r2SCAN+rVV10 run on FeMnSe₄ (#12) finished: monolayer work function = 5.27 eV, net moment μ_net of the free-standing layer = 3.01 μB per formula unit, out-of-plane distance between a layer's outermost nuclei = 2.82 Å, bulk interlayer spacing = 5.59 Å, closest atomic contact between neighboring layers = 3.47 Å
r2SCAN+rVV10 run on Mn2VSe6 (C2/m) finished: monolayer work function = 5.56 eV, net moment μ_net of the free-standing layer = 7.19 μB per formula unit, out-of-plane distance between a layer's outermost nuclei = 2.95 Å, bulk interlayer spacing = 6.05 Å, closest atomic contact between neighboring layers = 3.69 Å
r2SCAN+rVV10 run on PdCo₃Se₈ (#12) finished: monolayer work function = 5.75 eV, net moment μ_net of the free-standing layer = 0.29 μB per formula unit, out-of-plane distance between a layer's outermost nuclei = 2.78 Å, bulk interlayer spacing = 5.03 Å, closest atomic contact between neighboring layers = 3.08 Å
r2SCAN+rVV10 run on Hf₃MnSe₈ (#166) finished: monolayer work function = 5.78 eV, net moment μ_net of the free-standing layer = 3.06 μB per formula unit, out-of-plane distance between a layer's outermost nuclei = 3.16 Å, strain ε of the layer when freed from the bulk = 0.0 %, bulk interlayer spacing = 6.30 Å, closest atomic contact between neighboring layers = 3.79 Å
r2SCAN+rVV10 run on CrPdTe₄ (#12) finished: monolayer work function = 5.22 eV, out-of-plane distance between a layer's outermost nuclei = 3.24 Å, bulk interlayer spacing = 5.57 Å, closest atomic contact between neighboring layers = 3.53 Å
r2SCAN+rVV10 run on V₂TiS₆ (#12) finished: monolayer work function = 6.00 eV, net moment μ_net of the free-standing layer = 2.07 μB per formula unit, out-of-plane distance between a layer's outermost nuclei = 2.91 Å, strain ε of the layer when freed from the bulk = 0.0 %, bulk interlayer spacing = 5.97 Å, closest atomic contact between neighboring layers = 3.59 Å
r2SCAN+rVV10 run on PtCoS₄ (#12) finished: monolayer work function = 6.34 eV, net moment μ_net of the free-standing layer = 1 μB per formula unit, out-of-plane distance between a layer's outermost nuclei = 2.54 Å, strain ε of the layer when freed from the bulk = -2.1 %, bulk interlayer spacing = 4.76 Å, closest atomic contact between neighboring layers = 3.04 Å
r2SCAN+rVV10 run on SnGaSe (#166) finished: monolayer work function = 4.41 eV, out-of-plane distance between a layer's outermost nuclei = 8.48 Å, strain ε of the layer when freed from the bulk = 0.0 %, bulk interlayer spacing = 11.68 Å, closest atomic contact between neighboring layers = 3.96 Å